Formula & Space group & Case & Functional & Result \\
\hline
CsLiTaNbO6 & R3m & - & PBEsol & theoretical density 6.316 g cm⁻³; mean nearest-neighbour (NN) spacing 2.001 Å; a 5.697 Å; unit-cell edge length c 14.30 Å; mean Cs-site bond distance (CN = 12) 2.877 Å \\
Mg$_2$LaSbO$_6$ & R$\bar{3}$ & - & MACE-MPA-0 (machine-learned potential) & C44 67.81 GPa; isotropic Poisson ratio (VRH) 0.265; isotropic aggregate V$_P$ 6.759 km/s; transverse elastic wave velocity in the polycrystal 3.820 km/s; Debye temperature from elastic constants 534.8 K \\
YLuO3 & R-3c & - & LDA & average volume per atom 13.1 Å³/atom \\
MnHg2Te3 & Cm & +4.5% shear strain between [010] and [001] & HSEsol & net spin moment 0.00 μ_B/atom \\